DFT results

- the gas-phase dissociative electron attachment e⁻ + Sn(SiCl3)Cl3 → SnCl3 + SiCl3⁻: PBE0-D3(BJ)//ωB97X-D3(BJ) (remark: not checked against measurements) thermochemical threshold at 0 K -0.28 eV
- dissociative electron attachment to gas-phase MoO2Cl(OH) yielding MoO2(OH)⁻ + Cl: PBE0-D3(BJ)//ωB97X-D3(BJ) (remark: not checked against measurements) thermochemical threshold at 0 K 2.51 eV
- gas-phase dissociative electron attachment e⁻ + Si(OMe)3(OEt) → Si(OMe)2(OEt)⁻ + OCH3: ωB97M-V//ωB97X-D3(BJ) (remark: not checked against measurements) thermochemical threshold at 0 K 3.81 eV
- the gas-phase ion-pair formation e⁻ + SeF3 → SeF2⁺ + F⁻ + e⁻: CCSD(T)//ωB97X-D3(BJ) (remark: not checked against measurements) thermochemical threshold at 0 K 9.12 eV
- GeCl2(OCH2CF3) + Cl⁺ + 2e⁻ channel in the electron ionization of gas-phase GeCl3(OCH2CF3): ωB97M-V//ωB97X-D3(BJ) (remark: not checked against measurements) thermochemical threshold at 0 K 16.79 eV
- gas-phase ion-pair formation e⁻ + Hdmae → dmae⁺ (rearranged) + H⁻ + e⁻, parent molecule: 2-dimethylaminoethanol, dmae: 2-dimethylaminoethoxyl radical: B2GP-PLYP-D3(BJ)//ωB97X-D3(BJ) (remark: not checked against measurements) thermochemical threshold at 0 K 8.64 eV
- gas-phase formation of the bare Ta⁺ ion via e⁻ + Ta(NH2) → Ta⁺ + NH2 + 2e⁻: PBE0-D3(BJ)//ωB97X-D3(BJ) (remark: not checked against measurements; an atom's spin-orbit lowering may be too small) thermochemical threshold at 0 K 11.38 eV
- Rh(CO)2 + F⁺ + 2e⁻ channel in the electron ionization of gas-phase RhF(CO)2: CCSD(T)//ωB97X-D3(BJ) (remark: not checked against measurements) thermochemical threshold at 0 K 21.81 eV
- the gas-phase dissociative ionization e⁻ + AlMe(OiPr) → Al(OiPr)⁺ + CH3 + 2 e⁻: CCSD(T)//ωB97X-D3(BJ) (remark: not checked against measurements) thermochemical threshold at 0 K 9.92 eV
- gas-phase dissociative ionization e⁻ + AgMe → Ag⁺ + CH3 + 2 e⁻: ωB97M-V//ωB97X-D3(BJ) (remark: not checked against measurements) thermochemical threshold at 0 K 9.13 eV
- gas-phase dissociative ionization e⁻ + TaCl5(NHMe2) → TaCl5⁺ + HNMe2 + 2 e⁻: PBE0-D3(BJ)//ωB97X-D3(BJ) (remark: not checked against measurements) thermochemical threshold at 0 K 11.42 eV
- the gas-phase dissociative ionization e⁻ + HfH3 → HfH2⁺ + H + 2 e⁻: r²SCAN-D4//ωB97X-D3(BJ) (remark: not checked against measurements) thermochemical threshold at 0 K 10.27 eV
- the gas-phase ion-pair formation e⁻ + TiCp2Me → TiCpMe⁺ + Cp⁻ + e⁻: r²SCAN-D4//ωB97X-D3(BJ) (remark: not checked against measurements) thermochemical threshold at 0 K 8.36 eV
- gas-phase SH⁺ formation via e⁻ + Sb(SH)3 → Sb(SH)2 + SH⁺ + 2e⁻: PBE0-D3(BJ)//ωB97X-D3(BJ) (remark: not checked against measurements) thermochemical threshold at 0 K 12.90 eV
- the gas-phase ion-pair formation e⁻ + AlHF2 → AlF2⁺ + H⁻ + e⁻: r²SCAN-D4//ωB97X-D3(BJ) (remark: not checked against measurements) thermochemical threshold at 0 K 11.58 eV
- Si(NH2)3 + F⁺ + 2e⁻ channel in the electron ionization of gas-phase SiF(NH2)3: r²SCAN-D4//ωB97X-D3(BJ) (remark: not checked against measurements) thermochemical threshold at 0 K 24.39 eV
- gas-phase dissociative ionization e⁻ + Me2CO → CH3CO + CH3⁺ + 2 e⁻, parent molecule: acetone: B2GP-PLYP-D3(BJ)//ωB97X-D3(BJ) (remark: this method's mean absolute error is over its lab check's limit) thermochemical threshold at 0 K 13.24 eV
- electron-induced heterolytic cleavage HCOOH → O2CH⁺ + H⁻ with isomerization of the cation in the gas phase, parent molecule: formic acid: CCSD(T)//ωB97X-D3(BJ) (remark: not checked against measurements) thermochemical threshold at 0 K 11.53 eV
- Sb(SiH3)(g) + e⁻ → Sb(g) + SiH3⁻(g): B2GP-PLYP-D3(BJ)//ωB97X-D3(BJ) (remark: not checked against measurements) thermochemical threshold at 0 K 0.94 eV
- electron-attachment-induced cleavage of vapor-phase MoCl4I into neutral MoCl3I and the atomic chlorine anion: CCSD(T)//ωB97X-D3(BJ) (remark: not checked against measurements; some of this molecule's thresholds have a large triples correction) thermochemical threshold at 0 K -1.62 eV
- the gas-phase ion-pair formation e⁻ + BMeBr → BBr⁻ + CH3⁺ + e⁻: CCSD(T)//ωB97X-D3(BJ) (remark: not checked against measurements) thermochemical threshold at 0 K 12.34 eV
- gas-phase ion-pair formation e⁻ + InCl2(OSiMe3) → InCl(OSiMe3)⁺ + Cl⁻ + e⁻: B2GP-PLYP-D3(BJ)//ωB97X-D3(BJ) (remark: not checked against measurements) thermochemical threshold at 0 K 7.67 eV
- the gas-phase ion-pair formation e⁻ + Hf(NMe2)2(OEt) → Hf(NMe2)(OEt)⁺ + NMe2⁻ + e⁻: ωB97M-V//ωB97X-D3(BJ) (remark: not checked against measurements) thermochemical threshold at 0 K 9.13 eV
- gas-phase dissociative ionization e⁻ + Mo(NtBu)Cl2 → Mo(NtBu)Cl⁺ + Cl + 2 e⁻: ωB97M-V//ωB97X-D3(BJ) (remark: not checked against measurements) thermochemical threshold at 0 K 11.56 eV
- gas-phase dissociative ionization e⁻ + AsH2(iPr) → AsH2⁺ + iPr + 2 e⁻: ωB97M-V//ωB97X-D3(BJ) (remark: not checked against measurements) thermochemical threshold at 0 K 11.73 eV
- gas-phase dissociative electron attachment e⁻ + SeH(NEtMe) → Se(NEtMe)⁻ + H: B2GP-PLYP-D3(BJ)//ωB97X-D3(BJ) (remark: not checked against measurements) thermochemical threshold at 0 K 1.21 eV
- electron-attachment-induced cleavage of vapor-phase OsOCl4 into neutral OsOCl3 and the atomic chlorine anion: PBE0-D3(BJ)//ωB97X-D3(BJ) (remark: not checked against measurements) thermochemical threshold at 0 K -1.18 eV
- the gas-phase ion-pair formation e⁻ + POF3 → PF3⁺ + O⁻ + e⁻: CCSD(T)//ωB97X-D3(BJ) (remark: not checked against measurements) thermochemical threshold at 0 K 15.53 eV
- gas-phase dissociative electron attachment e⁻ + NbO(OMe)2 → NbO(OMe) + OCH3⁻: B2GP-PLYP-D3(BJ)//ωB97X-D3(BJ) (remark: not checked against measurements) thermochemical threshold at 0 K 3.49 eV
- gas-phase dissociative ionization e⁻ + BH3(NHMe2) → BH2(NHMe2)⁺ + H + 2 e⁻: r²SCAN-D4//ωB97X-D3(BJ) (remark: not checked against measurements) thermochemical threshold at 0 K 9.59 eV
- the gas-phase ion-pair formation e⁻ + Si(OMe)3(OAc) → Si(OMe)2(OAc)⁺ + OCH3⁻ + e⁻: PBE0-D3(BJ)//ωB97X-D3(BJ) (remark: not checked against measurements) thermochemical threshold at 0 K 8.91 eV
- gas-phase ion-pair formation e⁻ + Zr(NH2)2(NMe2)2 → Zr(NH2)(NMe2)2⁺ + NH2⁻ + e⁻: r²SCAN-D4//ωB97X-D3(BJ) (remark: not checked against measurements) thermochemical threshold at 0 K 8.85 eV